According to LDA, NbOI$_{2}$-structured NbOI$_{2}$ in the monolayer limit (strain of +4% along the metal-oxygen chains, halogen-bridged lattice constant held, relaxed from polar initial positions) (remark: not checked against measurements) has a lattice constant along the metal-oxygen chain axis of 3.987 Å, a lattice constant along the halogen-bridged axis of 7.402 Å, a thickness between its outer atomic planes of 4.50 Å, a metal dimerization (long minus short metal-metal distance across the halogen bridges) of 1.215 Å, an in-plane 2D polarization of 182 pC/m and an effective charge of a metal atom over its polar displacement of 8.9 e.